crystal	symmetry	system	functional	remark	²⁹Si A-tensor principal component of least magnitude [MHz]	²⁹Si principal hyperfine coupling constant (intermediate in magnitude) [MHz]	largest-magnitude principal value of the ²⁹Si hyperfine tensor [MHz]
4H-carborundum	P6_3mc	Sc_Si–C_i, 4H polytype, charge -2, spin 1/2, on the quasi-cubic site of Si, about Cs symmetry, nucleus: Si with 5 C at 1.86 to 1.94 Å, 1.86 Å from the atom with the most spin	HSE06	the isotropic part lacks core polarization	32.1	36.0	38.0
diamond cubic elemental silicon	Fd-3m	B_Si–Ni_i, charge 0, spin 1/2, about Cs symmetry, nucleus: Si with 4 Si at 2.36 to 2.40 Å and 1 Ni at 2.77 Å, 2.77 Å from the atom with the most spin	HSE06	the isotropic part lacks core polarization	-23.0	-23.1	-29.1